DFT (PBE) gives cadmium zinc nitride (Cd2ZnN2) (space group No. 139) a density of states within about 0.2 eV of the Fermi energy of 0.094 states/eV per atom. DFT (PBEsol) predicts that CdGeN2 (space group R3m) (at 12 GPa) (remark: doubtful) has a density of states within about 0.2 eV of the Fermi energy of 0.091 states/eV per atom. BLYP gives Ta3CP2 (space group No. 155) a density of states within about 0.2 eV of the Fermi energy of 0.717 states/eV per atom. DFT (r2SCAN) gives calcium lanthanum ruthenium oxide (CaLaRu2O6) (space group No. 225) a density of states within about 0.2 eV of the Fermi energy of 0.375 states/eV per atom, a degree of spin polarisation around EF of -85.56 % and a max. atomic spin moment ms of 0.880 Bohr magnetons. PBE+D4 gives InBNSb (space group P3m1) a density of states within about 0.2 eV of the Fermi energy of 0.134 states/eV per atom. DFT (LDA) gives molybdenum monophosphide (MoP) (space group No. 194) a density of states within about 0.2 eV of the Fermi energy of 0.445 states/eV per atom and a mean Fermi velocity ⟨vF⟩ of 5.819 10⁵ m/s. revPBE predicts that a 2D sheet of ruthenium niobium sulfide (RuNbS4) has a density of states within about 0.2 eV of the Fermi energy of 0.322 states/eV per atom. WC predicts that CuAl2-type dimolybdenum boride (+2% biaxial strain in the (001) plane) has a density of states within about 0.2 eV of the Fermi energy of 0.777 states/eV per atom.